DFT results

When hexagonal Ta2V3Rh (P63/mmc) is calculated with DFT (r2SCAN), the volume is 15.0 Å³ per atom.

When orthorhombic InP4N7 (Pmn21) is calculated with DFT (r2SCAN), the electrons per atom (filled shells, In 5s) is 1.9, the band centre from the valence band top (filled shells, In 5s) is -1.72 eV, the electrons per atom (filled shells, In 5p) is 0.6, the band centre from the valence band top (filled shells, In 5p) is -3.81 eV, the electrons per atom (filled shells, P 3p) is 1.4 and the band centre from the valence band top (filled shells, P 3p) is -8.13 eV.

When hexagonal CaRu6P4 (P-6m2) is calculated with DFT (r2SCAN), the wavelength (dip in reflectance) is 480 nm and the reflectance (dip in reflectance) is 44 %.

When orthorhombic Ag3Te2Se (Immm) is calculated with DFT (r2SCAN), the mean Bader charge (Ag) is 0.27 e, the mean Bader charge (Te) is -0.15 e and the mean Bader charge (Se) is -0.52 e.